Computed values

compound  space group  case  theory  remark  result  experiment
Sn2Pb6Se5TeS2  Pm  -  DFT (PBE)  doubtful: it includes the strain energy of another functional's geometry  energy of formation -0.48 eV per atom  -
InGaS2 (indium gallium sulfide)  -  Pb dopant on a Ga site in a sheet, 1-in-9 replacement  DFT-LDA  doubtful  net spin moment of the cell 0.500 μB; largest spin moment on one atom 0.148 μB  -
LiZn3 intermetallic  P6_3/mmc  (0001) surface, film 8.7 angstroms in thickness  PET-OMat-S (machine-learned potential)  -  surface energy 0.70 J/m²  -
omega-phase Ti  -  (11-20) surface, film 11.4 angstroms in thickness  EAM (force field)  -  surface energy 1.17 J/m²  Ti (phase not stated): mean surface energy = 1.7 J/m² (high temperature, printed temperature unit doubtful)
Ta2O5 (tantalum oxide)  Cmmm  (010) surface, film 6.5 angstroms in thickness  r2SCAN meta-GGA  -  ionization potential 5.88 eV  -
MgZn3S2Se2  Amm2  neutral vacant S site, 32-atom host supercell, chemical potentials taken from the elemental phases  PET-OMat-S (machine-learned potential)  -  defect formation energy 3.63 eV  -
rhombohedral B4C  R-3m  -  DFT (PBEsol)  -  lattice constant a 5.617 Å; lattice constant c 12.06 Å  a = 5.6, c = 12.12 Å (rhombohedral boron carbide, hexagonal axes, X-ray diffraction)
Ta4HfNbC6  Cmmm  -  DFT (PBE)  -  energy of formation -0.71 eV per atom  -